single Cu adatom at a close-packed step on Cu(100) with Ag in every other edge site
functional: transition-state theory on RPBE with r²SCAN+rVV10's prefactor
remark: the same calculation in r2SCAN+rVV10 missed its lab check on barriers; the adatom is metastable, as it's lower once it enters or rearranges the surface; the added element's arrangement is assumed
rate constant k(25 °C) per path for hops along the step's lower edge: 520000 s⁻¹
rate constant k(100 °C) per path for hops along the step's lower edge: 1.2e+07 s⁻¹
rate constant k(250 °C) per path for hops along the step's lower edge: 4.5e+08 s⁻¹
rate constant k(400 °C) per path for hops along the step's lower edge: 3.3e+09 s⁻¹